Computed values

formula, space group, system, functional, unit-cell parameter b [angstrom], c lattice constant [angstrom], average bond length at the dopant site (2 nearest neighbors) [angstrom], ΔV_atom/V_atom [%]
Se5S, P1, "antimony at the selenium position (Sb_Se) (site 2 of 5), 10% Sb", rev-vdW-DF2, 6.475, 6.528, 2.712, 0.870